Computed values

[r2SCAN meta-GGA] HfRh3Ge2(10-10) in P63/mmc, #194, d_slab = 3.7 Å: mean density of states in a window of roughly ±0.2 eV centred on EF = 0.706 states/eV per atom
[OFR2] FeRhCu2 in I-4m2: mean density of states in a window of roughly ±0.2 eV centred on EF = 0.571 states/eV per atom, Fermi-surface average of vF = 3.574 10⁵ m/s, spin polarisation near the Fermi level = -29.60 %, largest atomic spin magnetic moment = 3.015 μ_B
[HISS] Sc4PdCu2Ga(10-10) in R-3m, #166, d_slab = 4.0 Å: mean density of states in a window of roughly ±0.2 eV centred on EF = 0.655 states/eV per atom
[DFT (PBEsol)] Ni8N(111) in Fm-3m, #225, d_slab = 12.3 Å: mean density of states in a window of roughly ±0.2 eV centred on EF = 1.492 states/eV per atom, spin polarisation near the Fermi level = -45.60 %, largest atomic spin magnetic moment = 0.714 μ_B
[r2SCAN meta-GGA] BaRu2Ge2(100) in Fddd, #70, d_slab = 6.3 Å: mean density of states in a window of roughly ±0.2 eV centred on EF = 0.689 states/eV per atom
[optB86b-vdW] Sc3SiSe(100) in P21/m, #11, d_slab = 14.9 Å: mean density of states in a window of roughly ±0.2 eV centred on EF = 1.094 states/eV per atom
[r2SCAN meta-GGA] CoPt2O6 in P-31m: mean density of states in a window of roughly ±0.2 eV centred on EF = 0.326 states/eV per atom, spin polarisation near the Fermi level = -88.73 %, largest atomic spin magnetic moment = 2.909 μ_B
[DFT-LDA] Sn2Si7C(11-20) in R3m, #160, d_slab = 7.7 Å: mean density of states in a window of roughly ±0.2 eV centred on EF = 0.339 states/eV per atom
[r2SCAN meta-GGA] MgZrRh(100) in P4/nmm, #129, d_slab = 6.5 Å: mean density of states in a window of roughly ±0.2 eV centred on EF = 0.619 states/eV per atom
[DFT (PBEsol)] Hf2ZrNi(001) in Pnma, #62, d_slab = 8.6 Å: mean density of states in a window of roughly ±0.2 eV centred on EF = 1.115 states/eV per atom
[r2SCAN meta-GGA] SrCa2Zn2, thin (100)-oriented layer, ~9 Å thick, indexed on the ordered crystal's axes, outermost Ca replaced by Mg (remark: doubtful): mean density of states in a window of roughly ±0.2 eV centred on EF = 0.714 states/eV per atom
[DFT (PBEsol)] V2CSn MAX phase: mean density of states in a window of roughly ±0.2 eV centred on EF = 0.743 states/eV per atom, Voigt–Reuss–Hill shear modulus = 79.15 GPa, Young's modulus (Voigt–Reuss–Hill average) = 200.6 GPa, second-order elastic constant C11 = 221.9 GPa, second-order elastic constant C12 = 56.12 GPa, second-order elastic constant C13 = 128.1 GPa
[SOGGA] Mo2Cr(0001) in P-3m1, #164, d_slab = 7.9 Å: mean density of states in a window of roughly ±0.2 eV centred on EF = 0.948 states/eV per atom
[HSE06 hybrid DFT] PdAuIn(11-20) in R-3m, #166, d_slab = 6.6 Å: mean density of states in a window of roughly ±0.2 eV centred on EF = 0.252 states/eV per atom
[PBEsol+SOC] Fe4Al3Si in P4/mmm, #123: mean density of states in a window of roughly ±0.2 eV centred on EF = 0.950 states/eV per atom, largest atomic spin magnetic moment = 0.706 μ_B, max. abs. orbital moment on a single atom = 0.041 μ_B
[DFT (PBEsol)] Fe5Co2 in R-3m, #166: mean density of states in a window of roughly ±0.2 eV centred on EF = 0.552 states/eV per atom, spin polarisation near the Fermi level = -15.51 %, largest atomic spin magnetic moment = 2.637 μ_B
[AM05] Ru in R-3m, (11-20) surface, 5.4 Å film: mean density of states in a window of roughly ±0.2 eV centred on EF = 1.221 states/eV per atom
[HSE06 hybrid DFT] Ta4InSe4S4(001) in F-43m, #216, d_slab = 15.6 Å: mean density of states in a window of roughly ±0.2 eV centred on EF = 0.259 states/eV per atom
[rev-vdW-DF2] Y3Ru2Au(110) in P4/mmm, #123, d_slab = 12.0 Å (remark: doubtful): mean density of states in a window of roughly ±0.2 eV centred on EF = 0.699 states/eV per atom
[DFT (PBEsol)] YbCr2Si2 in I4/mmm, #139 (remark: doubtful): mean density of states in a window of roughly ±0.2 eV centred on EF = 1.277 states/eV per atom
[SG4] W2Al, thin (11-20)-oriented layer, ~13 Å thick ({110} of the parent cubic lattice): mean density of states in a window of roughly ±0.2 eV centred on EF = 0.647 states/eV per atom
[DFT (PBEsol)] Ti8C2N(001) in C2/m, #12, d_slab = 13.4 Å: mean density of states in a window of roughly ±0.2 eV centred on EF = 1.025 states/eV per atom
[DFT-LDA] LaY4Al2, thin (11-20)-oriented layer, ~8 Å thick, indexed on the ordered crystal's axes, outermost Al replaced by Ga: mean density of states in a window of roughly ±0.2 eV centred on EF = 1.259 states/eV per atom
[r²SCAN+SOC] NbAu2(001) in Cmcm, #63, d_slab = 9.6 Å (remark: doubtful: the cells may differ in a second way, such as a distortion that only some of them made, so their differences needn't come from the stated change): mean density of states in a window of roughly ±0.2 eV centred on EF = 0.471 states/eV per atom